Simulation summary

triclinic Na4PuO4(OH)3·2H2O (space group P-1), neutral V_H center, H-rich chemical potentials, position 2i, (x, y, z) = (0.43, 0.15, 0.15) / r²SCAN / E_form: 2.80 eV
orthorhombic S8O (cyclooctasulfur monoxide) (space group Pca21), neutral V_S center, 4a site (0.03, 0.53, 0.49), S-rich conditions / r2SCAN+rVV10 / E_form: 0.25 eV
orthorhombic In4 La1 Ni1 (space group Cmcm), neutral V_Ni center, μ_Ni at the Ni-rich limit / r²SCAN / E_form: 0.70 eV
monoclinic Dy1 Nb1 O6 Sr2 (space group P21/c), neutral V_Dy center, μ_Dy at the Dy-rich limit / r²SCAN / E_form: 12.72 eV
stillwellite-type BaBAsO5, neutral V_As center, μ_As at the As-rich limit / r²SCAN / E_form: 7.69 eV
alpha-zinc pyrovanadate, neutral Vac_Zn center, μ_Zn at the Zn-rich limit / r²SCAN / E_form: 6.22 eV
rhombohedral Ca4 Ir1 O6 (space group R-3c), neutral V_O center, μ_O at the O-rich limit / r²SCAN / E_form: 4.04 eV
δ-AuSn, neutral V_Sn center, μ_Sn at the Sn-rich limit / r²SCAN / E_form: 0.95 eV